Computed values

Y6C2NTe3 in C2/m, no. 12 by r2SCAN meta-GGA -> N(E) within ~0.4 eV of E_F 0.242 states/eV per atom
Ti3Nb2Ru6Al in Pmm2 by HSEsol (remark: doubtful: the average over energy may be far from the value at the Fermi level itself, and can even change the other way) -> N(E) within ~0.4 eV of E_F 0.242 states/eV per atom
K2PdNiH6 in P-3m1, no. 164, point defect Al_{Ni}, 1 in 6 by r2SCAN+rVV10 -> N(E) within ~0.4 eV of E_F 0.119 states/eV per atom, DOS spin polarization near E_F -13.31 %
Pt9InSn2 in P4/mmm, neutral Sn vacancy, 24-atom cell by DFT (PBEsol) -> N(E) within ~0.4 eV of E_F 0.661 states/eV per atom